Simulation summary

Formula	Case	Method	Remark	Result
Si$_3$N$_4$ (β phase) (10$\bar{1}$0), bare prior to replacing 2 N with 3 O (3.0 per square nanometre)	recoil ejection of SiO from the surface, outward-normal kick to the whole SiO group incl. shared ligands, 1 Si-N, 2 Si-O and 1 O-Si bonds to the surface, Si 1.04 Å below the highest atom, 1.32 nm² cell, 0 K	r2SCAN molecular dynamics	not checked against measurements; it probably has to squeeze past another atom; the threshold for a recoil of one of its atoms alone could be quite different	recoil energy threshold 20.3 eV; ratio of threshold recoil energy to frozen-atom removal energy 1.32
initially bare monoclinic HfO2(-111), then modified (added HBr: 0.8 per nm²)	recoil ejection of HfBr from the surface, kick along the outward normal to the group HfBr as a whole with ligands that it shared with its neighbours, which has 6 Hf-O and 2 Br-Hf bonds to the surface and whose Hf lies 2.03 Å below the highest atom, 1.31 nm² cell at 0 K	r2SCAN molecular dynamics	not checked against measurements; it probably comes clear as an ion, and the cost of making it neutral is counted; it passes close to another atom; the threshold for a recoil of one of its atoms alone could be quite different	E$_{th}$ for ejection of Hf as HfBrO$_2$ 22.3 eV
initially clean Mo(110) surface with Cl at a coverage of 1.2 × 10¹⁴ cm⁻²	recoil ejection of Cl from the surface, Cl recoil perpendicular to and away from the surface, outermost site, 3 Cl–Mo surface bonds, cell area 0.84 nm², 0 K	r2SCAN molecular dynamics	this method missed its lab check on differences between elements' cohesive energies	recoil energy threshold 4.51 eV; ratio of threshold recoil energy to frozen-atom removal energy 1.02
(100) silicon substrate, originally bare with buckled dimers in a p(2×2) pattern, that has taken up 0.8 × 10¹⁴ HBr/cm²	recoil ejection of SiBr from the surface, 1.18 nm² cell, 0 K, initial velocity along the outward normal given to the whole SiBr unit, which is anchored by 3 Si-Si bonds and whose Si sits 2.09 Å below the top atom	r2SCAN molecular dynamics	this method missed its lab check on differences between elements' cohesive energies; a weaker kick already tears the group apart; the threshold for a recoil of one of its atoms alone could be quite different	recoil energy threshold 17.4 eV; ratio of threshold recoil energy to frozen-atom removal energy 2.74